DFT results

Formula & Space group & System & Functional & Remark & Lowest optical phonon frequency at Γ (imaginary shown as negative) [cm⁻¹] \\
\hline
LaGa$_{2}$ & No. 191 & -2% [1$\bar{1}$00] uniaxial strain & PET-OMat-S (machine-learned potential) & - & 52.86 \\
Co$_{4}$CdIn$_{3}$ & No. 123 & - & DFT-PBEsol & - & 79.40 \\
C$_{3}$H$_{20}$Cl$_{2}$N$_{2}$O$_{5}$Pt & No. 2 & pressure: 1.5 GPa & rVV10 & - & -130.6 \\
ordered Hf$_{0.25}$Ti$_{0.75}$Se$_{2}$ & No. 12 & - & GFN1-xTB (tight binding) & doubtful: it relaxed to a cell whose proportions differ from the given one's by over 8% & 65.37 \\
Ti$_{3}$Ir & No. 123 & - & DFT (LDA) & - & 158.3 \\
Na$_{2}$NbVS$_{4}$ & No. 187 & - & DFT-r2SCAN & - & 60.90 \\
rock-salt YN & Fm-3m & +1.6% biaxial strain in the (110) plane & SOGGA & - & 131.1 \\
Fe4IrCd5 & P4/mmm & - & SevenNet-l3i5 (machine-learned potential) & - & 52.62 \\
K$_{2}$CdSnCl$_{6}$ & No. 146 & - & DFT-PBEsol & - & 50.26 \\
Ga$_{3}$PAs$_{2}$ & No. 119 & - & DFT-r2SCAN & - & 76.44 \\
ordered CdPb$_{2}$I$_{5.5}$Br$_{0.5}$ & No. 6 & - & r²SCAN+rVV10 & - & 12.47 \\
CrRu$_{2}$Ir$_{6}$ & No. 12 & - & DFT-PBEsol & - & 102.5 \\